Simulation summary

At the r²SCAN+D3(BJ) level, B2Se2ClF (Amm2) (remark: doubtful) shows an electron band mass of 0.64 m₀.
According to optB88-vdW, Cd2SnGeP4 (I-4) has an electron band mass of 0.06 m₀.
At the GAM level, Cu2HgSiS4 (I-42m) shows an electron band mass of 0.19 m₀.
According to DFT (r2SCAN), Li2CS3 (P21/m) (remark: doubtful) has an electron band mass of 1.12 m₀.
At the HISS level, Ca2SnSe2S2 (Pbam) shows an electron band mass of 0.32 m₀.
According to mBEEF, K2TiTeO6 (Fm-3m) has an electron band mass of 0.43 m₀.
At the DFT (PBEsol) level, BaAu2TiTe4 (I222) shows an electron band mass of 0.58 m₀.
According to MN15-L, Ca4Nb2O9 (P6_3/m) has an electron band mass of 1.71 m₀.
According to DFT (PBEsol), CaMg3H4As4 (P2) has an electron band mass of 0.18 m₀.
According to DFT (PBEsol), AlGa3SiO8 (Cm) has an electron band mass of 0.33 m₀.
According to LAK, ScYN2 (Pmmm) (remark: doubtful) has an electron band mass of 0.24 m₀.
At the rVV10 level, PbCdSe2 (R3m) shows an electron band mass of 0.12 m₀.
At the r²SCAN+rVV10 level, KAlGe (P-6m2) (remark: doubtful) shows an electron band mass of 0.32 m₀.
At the hybrid DFT (HSE06) level, Ba2SbNbO6 (C2/m) (remark: doubtful) shows an electron band mass of 0.50 m₀.
According to DFT (PBEsol), Cs2ZrBr3Cl3 (P1) has an electron band mass of 1.88 m₀.
At the r²SCAN+D3(BJ) level, wolframite-type GaTaO4 (P2/c) shows an electron band mass of 0.92 m₀.